| crystal | symmetry | system | functional | remark | result | measured |
|---|---|---|---|---|---|---|
| rock-salt SnSe | - | - | r²SCAN+rVV10 | - | shear modulus 33 GPa; Young's modulus 83 GPa | SnSe (α, Pnma): shear modulus = 16 GPa, Young's modulus = 39 GPa |
| tetragonal AlPS₄ | P-42c, no. 112 | - | diffusion Monte Carlo on cohesion (with LDA's fixed nodes, against r²SCAN+rVV10) | - | correction by diffusion Monte Carlo to the cohesive energy -0.13 eV per atom | - |
| tetragonal Fe₄GeSi₄ | P4mm, no. 99 | - | DFT (r2SCAN) | - | formation energy -0.18 eV/atom | - |
| La2CoSb3 | P4mm | - | r²SCAN+rVV10 | - | formation energy -0.96 eV/atom | - |
| cubic LaCu₆Ta₄Tc₄O₂₄ | P23, no. 195 | - | r²SCAN+U | - | magnetic moment 0.00 μB/atom | - |
| hexagonal CuTi₄N₃ | P6₃/mmc, no. 194 | - | DFT (r2SCAN) | - | volume 10.9 Å³/atom | - |
| monoclinic K₂Fe₂VO₅(PO₄) | C2/m, no. 12 | - | r²SCAN+U | - | largest atomic moment 3.98 μB; magnetisation 0.00 T; lead of parallel spins over the best other order -125 meV per magnetic atom | - |
| monoclinic Ca₂Y₂O₅ | C2/m, no. 12 | - | DFT (r2SCAN) | - | calculated band gap 4.00 eV | - |
| monoclinic Cu₂Cd₂O₅ | C2/c, no. 15 | - | DFT (r2SCAN) | - | volume 12.6 Å³/atom | - |
| Cd2Ga3P3Se2 | P63/mmc | - | r²SCAN+rVV10 | - | formation energy -0.27 eV/atom | - |
| Li5N | Pmmm | - | DFT (r2SCAN) | - | formation energy -0.29 eV/atom | - |
| monoclinic LaCr₃As₃ | P2₁/m, no. 11 | - | r²SCAN+rVV10 | - | density 6.14 g/cm³; energy above competing phases 183 meV/atom; cohesive energy 4.10 eV/atom; states at Fermi level 0.52 per eV per atom | - |
| orthorhombic HfPtCu | Pnma, no. 62 | - | a learned potential, on a structure that the potential relaxed and DFT didn't | - | volume by a learned potential, on a structure that it relaxed and DFT didn't 15.98 Å³ per atom; formation energy by a learned potential, on a structure that it relaxed and DFT didn't -0.764 eV per atom; energy above rivals by a learned potential, on a structure that it relaxed and DFT didn't 22 meV per atom | - |
| tetragonal V₂RuAg | P4/mmm, no. 123 | - | DFT (r2SCAN) | - | volume 14.3 Å³/atom | - |
| monoclinic Fe₂Ga₂Te₅ | C2, no. 5 | - | r²SCAN+rVV10 | - | magnetic moment 0.00 μB/atom | - |
| Ti4Fe3RuRh3Sn4 | P-43m | - | DFT (r2SCAN) | - | volume 15.9 Å³/atom | - |
| SrMg2O3 | Pmm2 | - | DFT (r2SCAN) | - | density 4.02 g/cm³; energy above competing phases 143 meV/atom; cohesive energy 5.12 eV/atom | - |
| tetragonal Sr₃VO₅ | I-42d, no. 122 | - | r²SCAN+U | the magnetic order is undecided | largest atomic moment 0.79 μB; magnetisation 0.09 T; lead of parallel spins over the best other order 0.0 meV per magnetic atom | - |
| tetragonal Li₈Fe₇CoAs₈ | P-4m2, no. 115 | - | DFT (r2SCAN) | - | density 4.90 g/cm³; energy above competing phases 9 meV/atom; cohesive energy 3.53 eV/atom; states at Fermi level 0.04 per eV per atom | - |
| orthorhombic CsPbBi | Pnma, no. 62 | - | DFT (r2SCAN) | - | calculated band gap 0.86 eV | - |
| monoclinic AlTaWO₇ | P2₁/c, no. 14 | no spin | r²SCAN+rVV10 | - | density 7.88 g/cm³; cohesive energy 6.90 eV/atom | - |
| hexagonal HfTiB₄ | P6/mmm, no. 191 | - | DFT (r2SCAN) | - | volume 9.2 Å³/atom | - |
| Mg2HfSe4 | Cmmm | - | hybrid DFT (HSE06) | - | calculated least direct gap 1.81 eV; calculated band gap with spin-orbit coupling 1.64 eV | - |
| orthorhombic K₂Co₂O₅ | Cmcm, no. 63 | - | DFT (r2SCAN) | - | largest atomic moment 2.66 μB; magnetisation 0.00 T; lead of parallel spins over the best other order -587.9 meV per magnetic atom | - |
| tetragonal Rb₂PdCr₂Te₄ | P4₂/nnm, no. 134 | - | r²SCAN+rVV10 | - | volume 30.6 Å³/atom | - |
| hexagonal Co₃Ru | P-6m2, no. 187 | - | DFT (r2SCAN) | - | volume 11.6 Å³/atom | - |
| tetragonal Nb₂V₄InSn | P4/mmm, no. 123 | - | DFT (PBEsol) | - | magnetic moment 0.00 μB/atom | - |
| monoclinic AlRhO₃ | Pc, no. 7 | no spin | DFT (r2SCAN) | - | density 6.16 g/cm³; cohesive energy 5.54 eV/atom; states at Fermi level 0.394 per eV per atom | - |
| monoclinic BaTiS₃ | Cc, no. 9 | - | r²SCANh | - | magnetic moment 0.00 μB/atom | - |
| monoclinic BiMoO₄ | C2/c, no. 15 | - | r²SCAN+rVV10 | - | volume 13.2 Å³/atom | - |
| V3Ni6ZnGa2 | P-3m1 | - | DFT (r2SCAN) | the magnetic order is undecided | largest atomic moment 0.64 μB; magnetisation 0.00 T; size of the spin polarisation at Fermi level 0.00 %; lead of parallel spins over the best other order -1 meV per magnetic atom | - |
| orthorhombic Ba₃Sr₆La₆Al₆Re₄O₃₅ | Immm, no. 71 | - | DFT (r2SCAN) | - | density 7.01 g/cm³; energy above competing phases 52 meV/atom; cohesive energy 6.25 eV/atom | - |